DFT results

When a surface Zn atom (bonded to 4 O, and to Cl of the adsorbate; 1.2 Å below the adsorbate-free surface's top heavy atom) beside reacted BCl3 (split into BCl (on O) and 2 × Cl (on Zn)) on ZnO(0001) (wurtzite, hydroxylated, 5.6 bridging OH/nm²) (coverage 0.92 × 10¹⁴ cm⁻²) is calculated with r²SCAN on r²SCAN+rVV10 geometries (remark: the slab has an unscreened polarization field; other products may be lower), the ground-state q_Bader(Zn) is 1.30 e and the final-state partial charge on Zn from Bader analysis, including the charge of the core hole is 1.87 e.

We ran DFT (r2SCAN) on a native O interstitial in monoclinic indium gallium zinc oxide (InGaZnO4) (space group P2/m, #10) (Ga and Zn ordered in rows, charge -2, atom: Zn with 6 O at 2.01 to 2.38 Å, 2.1 Å from the defect) and found that its Zn Bader charge q (ground state) is 1.36 e and its Bader charge difference Δq of Zn (defective minus pristine crystal) is 0.03 e.